DFT results

Task: estimate the rVV10 result for ScSiSe3 (space group R-3, no. 148).
Answer: compression modulus 33 GPa

Task: estimate the BEEF-vdW result for a (11-20)-oriented Cd2Zn3S2Se3 surface (space group R3m, no. 160) (6.0 Å thick film).
Answer: computed smallest direct gap 1.804 eV

Task: estimate the DFT (r2SCAN) result for a (010)-oriented Sr3Mg2Au3Sn surface (space group Amm2, no. 38) (20.2 Å thick film).
Answer: computed VBM–CBM gap 0.0 eV

Task: estimate the DFT (r2SCAN) result for the (100) surface of Na2Tl3Br5 (space group C2/m) (12.7 Å film).
Answer: electron affinity 2.9 eV

Q: What does r2SCAN+SOC give for Al substituting for Ga in La5Ru3Ga2 (space group I213) (1 in 8) (remark: doubtful: it includes the strain energy of another functional's geometry)?
A: The ΔE_sub is 0.2 eV.

Q: What does DFT (r2SCAN) give for a (110)-oriented MnGaSi surface (space group I4/mmm, no. 139) (8.3 Å thick film) (remark: doubtful)?
A: The work function Φ is 4.4 eV.

Q: What does DFT (r2SCAN) give for As incorporated on the Ge sublattice (As_Ge) (7-fold site) in Y2PtAl6Ge4 (space group R-3m, no. 166) (on 1 of 16 sublattice sites) (remark: doubtful)?
A: The ΔE_sub is -0.4 eV.

Q: What does TPSS give for Mo incorporated on the Mg sublattice (Mo_Mg) in orthorhombic magnesium metasilicate perovskite (on 1 of 8 sublattice sites) (remark: doubtful: it includes the strain energy of another functional's geometry)?
A: The ΔE_sub is 7.2 eV.

Q: What does r2SCAN+SOC give for a (11-20)-oriented Ti2GaC surface (space group R3m, no. 160) (6.1 Å thick film)?
A: The near-Fermi-level density of states (DOS, window half-width ≈ 0.2 eV) is 0.821 states/eV per atom.

Task: estimate the PET-OMat-S (machine-learned potential) result for N incorporated on the C sublattice (N_C) (next to 1 Si and 3 W) in NbWSi2C4 (space group P3m1, no. 156) (on 1 of 16 sublattice sites).
Answer: ΔE_sub -1.5 eV

Q: What does DFT-PBEsol give for a neutral Ir vacancy (V_Ir) (site 2 of 2) in Y2Ir4RhB4 (space group Fmmm, no. 69) (33 atoms per supercell, pure elements as reference)?
A: The ΔEf is 3.0 eV.

Q: What does hybrid DFT (HSE06) give for a neutral Mo-on-N antisite defect (Mo_N) in ZrMo3C2N2 (space group C2/m, no. 12) (32 atoms per supercell, pure elements as reference) (remark: doubtful: it includes the strain energy of another functional's geometry)?
A: The ΔEf is 7.5 eV.

Q: What does optB86b-vdW give for Pt3Ag2 (space group R-3m, no. 166)?
A: The computed VBM–CBM gap is 0.0 eV.

Q: What does evGW0@r2SCAN give for LaAuS2 (space group Pc, no. 7)?
A: The computed maximum gap around the Fermi energy is 2.829 eV and the computed gap between the highest occupied and lowest unoccupied levels is 2.829 eV.

Q: What does r2SCAN+rVV10 give for Na2NiCrF7 (space group Imma, no. 74) (remark: not the ground state)?
A: The maximum site-projected spin moment is 2.565 μB.

Q: What does hybrid DFT (HSE06) give for a freestanding sheet of alpha-tin selenide (space group Pnma, no. 62) (number of layers: 3)?
A: The computed smallest direct gap is 1.648 eV.
Measurements on bulk SnSe (Pnma) find a smallest direct gap of 1.3 eV (bulk).

Task: estimate the SevenNet-0 (machine-learned potential) result for a neutral Au vacancy (V_Au) (next to 3 Au, 4 Ca, 3 In and 1 Pd) in Ca2PdAu3In2 (space group P3m1, no. 156) (32 atoms per supercell, pure elements as reference).
Answer: ΔEf 0.8 eV

Q: What does DFT-PBEsol give for TlPbBr3 (space group Cmcm, no. 63) (remark: without LO-TO splitting)?
A: The highest phonon wavenumber at q = 0 (without LO–TO splitting) is 142 1/cm.

Task: estimate the hybrid DFT (HSE06) result for the neutral H interstitial (H_i) in KCd2F5 (space group Immm, no. 71) (32 atoms per supercell, pure elements as reference) (remark: doubtful: it includes the strain energy of another functional's geometry).
Answer: ΔEf 1.8 eV

Task: estimate the DFT (r2SCAN) result for In2GaPAs2 (space group Pm, no. 6).
Answer: computed maximum gap around the Fermi energy 0.261 eV and computed gap between the highest occupied and lowest unoccupied levels 0.261 eV

Q: What does WC give for MgNi5 (space group Cmmm)?
A: The net spin moment is 0.3 μ_B/atom.

Task: estimate the DFT (r2SCAN) result for a neutral S vacancy (V_S) (site 1 of 5) in Sn2Pt2S7Te (space group Cm, no. 8) (24-site supercell).
Answer: average nearest-neighbor outward relaxation at the defect site 0.151 Å and largest host-atom relaxation distance 0.678 Å

Task: estimate the DFT (r2SCAN) result for V2CrCo (space group P4/mmm, no. 123) (remark: doubtful).
Answer: atomic volume 12 Å^3/atom

Q: What does DFT (r2SCAN) give for a neutral Cl vacancy (Vac_Cl) in MgInVCl6 (space group P312, no. 149) (27-site supercell)?
A: The near-Fermi-level density of states (DOS, window half-width ≈ 0.4 eV) is 0.202 states/eV per atom, the electron spin polarization in an energy window around EF is 99.04 %, the cell spin magnetic moment is 7 μB and the maximum site-projected spin moment is 2.166 μB.

Q: What does PBEsol+SOC give for a freestanding sheet of Ge4SSe3?
A: The electron affinity is 3.4 eV.

Q: What does PET-OMat-S (machine-learned potential) give for a neutral As-on-Cu antisite in CuIn3As2Se2 (space group P-4m2) (32-atom cell, from the pure elements)?
A: The ΔEf is 1.9 eV.

Task: estimate the vdW-DF-C09 result for Cd incorporated on the Mg sublattice (Cd_Mg) in Mg2LaZn3 (space group P6/mmm, no. 191) (on 1 of 12 sublattice sites).
Answer: near-Fermi-level density of states (DOS, window half-width ≈ 0.4 eV) 0.445 states/eV per atom

Task: estimate the BEEF-vdW result for As incorporated on the S sublattice (As_S) (site 1 of 3) in HfSn2S6 (space group P-3m1, no. 164) (on 1 of 24 sublattice sites).
Answer: ΔE_sub 1.9 eV

Task: estimate the r2SCAN+SOC result for Ba incorporated on the Sr sublattice (Ba_Sr) (4-fold site) in Sr3Mg2 (space group P4/mbm, no. 127) (on 1 of 18 sublattice sites).
Answer: near-Fermi-level density of states (DOS, window half-width ≈ 0.4 eV) 0.970 states/eV per atom

Task: estimate the vdW-DF-cx result for RbKH2I4 (space group I422).
Answer: atomic volume 35 Å^3/atom

Q: What does DFT (r2SCAN) give for YSc2Pt9 (space group P4/mmm, no. 123)?
A: The near-Fermi-level density of states (DOS, window half-width ≈ 0.4 eV) is 0.622 states/eV per atom.

Q: What does DFT (r2SCAN) give for a neutral O vacancy (V_O) (next to 1 Mg and 2 Ti) in SrMg2Ti2O7 (space group Imm2, no. 44) (24-site supercell) (remark: doubtful: the moment doesn't fit the electron count, so bands are partly filled on this k-mesh)?
A: The computed maximum gap around the Fermi energy is 1.980 eV and the computed gap between the highest occupied and lowest unoccupied levels is 0.000 eV.